Simulation summary

crystal & system & theory & remark & result \\
\hline
the gas-phase dissociative ionization e⁻ + PCl2(NHMe) → PCl2 + NHMe⁺ (rearranged) + 2 e⁻ & - & B2GP-PLYP-D3(BJ)//ωB97X-D3(BJ) & not checked against measurements & thermodynamic threshold energy at 0 K 9.23 eV \\
the gas-phase dissociative ionization e⁻ + Si(CF3)F2 → SiF2⁺ + CF3 + 2 e⁻ & - & B2GP-PLYP-D3(BJ)//ωB97X-D3(BJ) & not checked against measurements & thermodynamic threshold energy at 0 K 12.04 eV \\
the product complex of the gas-phase ligand exchange MoCl5 + BH3 → MoHCl4 + BH2Cl & doublet & ωB97M-V//ωB97X-D3(BJ) (ωB97X-V for some structures) & not checked against measurements & H(298 K) − ΣH(free reactants, 298 K) -97.2 kJ mol⁻¹ \\
AlH(CH₃)* → Al(CH₃)* + H* on Al/Ni-terminated NiAl(110) & - & r2SCAN+rVV10//rev-vdW-DF2 & this method puts whole depositions too far uphill & energy change of the surface reaction, each species adsorbed on its own -0.17 eV \\
gaseous CI3 & name: triiodomethyl radical & r2SCAN-D4//ωB97X-D3(BJ) & not checked against measurements & VIE 7.41 eV; EA (vertical) 1.12 eV; adiabatic EA 2.41 eV; first VDE of the corresponding monoanion 3.03 eV \\
second transition state in the aqueous cleavage of the Si-O bond of Si(NH2)2(OH)-OSiH3 (a cluster model of silicon oxynitride) by F⁻ & 3 further explicit waters, etchant at 1 mol/L, associative path; at this point: Si-O breaks & ωB97M-V/SMD//B3LYP-D4 & - & Si(central)–O(leaving) Wiberg index 0.10; q_IAO(central Si) 1.88 e; IAO-derived partial atomic charge on the O being displaced -1.06 e \\
gaseous [AlH2(OMe)]2 & - & PBE0-D3(BJ) & - & r(Al-H) between the central atom and the ligand 1.586 angstrom; r(Al-O) between the central atom and the ligand 1.846 angstrom; partial charge on the central Al from IAO population analysis 0.93 e; q(Al) of the central atom from Bader analysis 2.37 e; distance between the two central atoms 2.797 angstrom \\
bare RuAl(110) surface & surface Ru atom (bonded to 6 Al and 4 Ru, and to N of the adsorbate; 0.2 Å above the adsorbate-free surface's top heavy atom; one of 2 alike) beside intact adsorbed NH2, coverage 1.00 per nm² & r2SCAN on r2SCAN+rVV10 geometries & - & Ru Bader charge (ground state) -1.30 e; QTAIM charge of Ru in the presence of the core hole, including the hole's charge -1.22 e \\